First-principles data

* Al-doped Si (Fd-3m, 3.12 at.% substitutional Al, 1.5×10²¹ cm⁻³), periodic array of neutral dopants, at the undoped r2SCAN lattice: r2SCAN meta-GGA (remark: not checked against measurements) SOC correction to EV − EF in a rigid-band model of the pristine host at equal hole density 0.015 eV